Calculations on Y3Ni4Ge4 [Immm] with r²SCAN yield a mean interband ε2 from 800 to 2500 nm of 23. With r²SCAN, we obtain for TbCuIn [P-62m] a mean interband ε2 from 800 to 2500 nm of 34.